| compound | space group | functional | mean atomic volume [A^3/atom] |
|---|---|---|---|
| Mg4GaSn5 | P4/mmm | PET-MAD-S 1.6 (machine-learned potential) | 23.2 |